{"compound": "(001) ZrSb3 surface", "space_group": "P21/m, no. 11", "method": "r²SCAN+D3", "work function φ [eV]": 4.33}
{"compound": "Ti3O5", "space_group": "C2/m", "system": "(301) surface", "method": "r2SCAN meta-GGA", "work function φ [eV]": 3.47}
{"compound": "(20-21) Re3B4 surface", "space_group": "P63/mmc, no. 194", "method": "r2SCAN meta-GGA", "work function φ [eV]": 4.91}
{"compound": "FeB-type MnB", "space_group": "Pnma", "system": "(210) surface", "method": "r2SCAN meta-GGA", "work function φ [eV]": 4.89}
{"compound": "(10-10) V2SiC surface", "space_group": "P63/mmc, no. 194", "method": "r2SCAN meta-GGA", "work function φ [eV]": 4.10}
{"compound": "(116) Mg5RhPd5Pb surface", "space_group": "I-4m2, no. 119", "method": "r2SCAN meta-GGA", "work function φ [eV]": 4.17}
{"compound": "(0001) MgSiTe3 surface", "space_group": "R-3, no. 148", "method": "r²SCAN+rVV10", "work function φ [eV]": 5.95}
{"compound": "RhHg2", "space_group": "P4/mmm", "system": "(101) surface", "method": "r²SCAN+rVV10", "work function φ [eV]": 4.46}
{"compound": "Nb2MoAu2", "space_group": "I4/mmm", "system": "(107) surface", "method": "r²SCAN+rVV10", "work function φ [eV]": 4.65}
{"compound": "Sc3WRu4", "space_group": "R-3m", "system": "(01-12) surface", "method": "r2SCAN meta-GGA", "work function φ [eV]": 3.39}
{"compound": "Sc2GaSi2", "space_group": "P4/mbm", "system": "(110) surface", "method": "r2SCAN meta-GGA", "work function φ [eV]": 3.91}
{"compound": "(112) MnFe3Al4 surface", "space_group": "I4/mmm, no. 139", "method": "r2SCAN meta-GGA", "work function φ [eV]": 4.40}
{"compound": "(210) LiCuAl2 surface", "space_group": "Fm-3m, no. 225", "method": "r2SCAN meta-GGA", "work function φ [eV]": 3.51}
{"compound": "(310) MnIr2 surface", "space_group": "Cmcm, no. 63", "method": "r2SCAN meta-GGA", "work function φ [eV]": 4.89}
{"compound": "Sc2CoAl3", "space_group": "P63/mmc", "system": "(10-10) surface", "method": "r2SCAN meta-GGA", "work function φ [eV]": 3.54}
{"compound": "ThZrBi", "space_group": "I4/mmm", "system": "(116) surface", "method": "r²SCAN+rVV10", "work function φ [eV]": 3.24}